Simulation summary

SrFeCoSi2 (space group I-4m2, tetragonal) by PET-OMat-S (machine-learned potential) -> lowest ω_opt(Γ) (< 0 if imaginary) 146.3 cm^-1
Hf5Se4 (space group I4/m, tetragonal) by PET-MAD-S 1.6 (machine-learned potential) -> lowest ω_opt(Γ) (< 0 if imaginary) 72.75 cm^-1
Zr8Cu (space group I4/mmm, tetragonal) by PBEsol -> lowest ω_opt(Γ) (< 0 if imaginary) 48.09 cm^-1
InGeGaTe3 (space group P3m1, trigonal) by MACE-MPA-0 (machine-learned potential) -> lowest ω_opt(Γ) (< 0 if imaginary) 36.69 cm^-1
MgZr2In (space group I4/mmm) by PBEsol -> lowest ω_opt(Γ) (< 0 if imaginary) 115.2 cm^-1
YPt3P (space group I4mm, tetragonal) by PET-OMAD-S (machine-learned potential) -> lowest ω_opt(Γ) (< 0 if imaginary) 86.44 cm^-1
FeAlGe (space group P4/nmm, tetragonal) by PBEsol -> lowest ω_opt(Γ) (< 0 if imaginary) 150.4 cm^-1
ScSbSe3 (space group P2_1/m, monoclinic) by PET-OMAD-S+D3(BJ) (machine-learned potential) -> lowest ω_opt(Γ) (< 0 if imaginary) 49.70 cm^-1
Ti4MnSe8 (space group F-43m, cubic) by PET-OMat-S (machine-learned potential) -> lowest ω_opt(Γ) (< 0 if imaginary) 71.63 cm^-1
TiMo2 (space group I4/mmm, tetragonal) by PBEsol -> lowest ω_opt(Γ) (< 0 if imaginary) 225.1 cm^-1
Ru2CuO6 (space group P42/mnm) by PBEsol -> lowest ω_opt(Γ) (< 0 if imaginary) 109.9 cm^-1
SrCa2Al (space group P4mm, tetragonal) by PBEsol -> lowest ω_opt(Γ) (< 0 if imaginary) 87.70 cm^-1
Al6PAs5 (space group Cm, monoclinic) by PBEsol -> lowest ω_opt(Γ) (< 0 if imaginary) 72.76 cm^-1
MgRhZn (space group I4/mmm) by PBEsol -> lowest ω_opt(Γ) (< 0 if imaginary) 109.3 cm^-1
Ti7Nb3 (space group C2/m, monoclinic) by PET-OMat-S (machine-learned potential) -> lowest ω_opt(Γ) (< 0 if imaginary) -49.91 cm^-1
YScAgCu (space group P4mm, tetragonal) by PET-OMat-S (machine-learned potential) -> lowest ω_opt(Γ) (< 0 if imaginary) 94.31 cm^-1